harmonic transition-state theory on optB88-vdW//rev-vdW-DF2 gives *Al(CH3)2F → *Al(CH3)2 + *F over Mo(321) (remark: the same calculation in rev-vdW-DF2 missed its lab check on barriers) a log10 k_fwd (s⁻¹) at 200 °C of 11.4, a log10 k_fwd (s⁻¹) at 300 °C of 11.8, a log10 k_fwd (s⁻¹) at 400 °C of 12.0, a log10 of the backward rate constant in site⁻¹ s⁻¹ at 300 °C and unit coverages of 8.2 and a common logarithm of the reaction probability per molecule striking the surface from the gas at 300 °C of 0.0.
harmonic transition-state theory on rev-vdW-DF2 gives the reaction Rh(EtCp)(CO)2* → Rh(cyclo[C(CHCH3)CHCHCHCH])(CO)2* + H* on Rh(111) (remark: this method missed its lab check on barriers; it probably has a faster way to split) a log10 k_fwd (s⁻¹) at 200 °C of 8.9, a log10 k_fwd (s⁻¹) at 300 °C of 9.6, a log10 k_fwd (s⁻¹) at 400 °C of 10.1 and a common logarithm of the reaction probability per molecule striking the surface from the gas at 300 °C of 0.0.
harmonic transition-state theory on r2SCAN+rVV10//rev-vdW-DF2 gives Al(CH3CH(CH2)CH3)2Cl(ad) → Al(CH3CH(CH2)CH3)Cl(ad) + CH3CH(CH2)CH3(ad) on Al3Sc(111) (Al/Sc-terminated) (remark: the same calculation in rev-vdW-DF2 missed its lab check on barriers) a log10 k_fwd (s⁻¹) at 200 °C of 6.1, a log10 k_fwd (s⁻¹) at 300 °C of 7.2, a log10 k_fwd (s⁻¹) at 400 °C of 8.1, a log10 of the backward rate constant in site⁻¹ s⁻¹ at 300 °C and unit coverages of 6.1 and a common logarithm of the reaction probability per molecule striking the surface from the gas at 300 °C of 0.0.
harmonic transition-state theory on r2SCAN+rVV10//rev-vdW-DF2 predicts that breakdown of SiCl2CH3 already adsorbed on copper (111) into CH3* and SiCl2* (remark: the same calculation in rev-vdW-DF2 missed its lab check on barriers) has a log10 k_fwd (s⁻¹) at 200 °C of -0.9, a log10 k_fwd (s⁻¹) at 300 °C of 1.4, a log10 k_fwd (s⁻¹) at 400 °C of 3.1 and a log10 of the backward rate constant in site⁻¹ s⁻¹ at 300 °C and unit coverages of 8.4.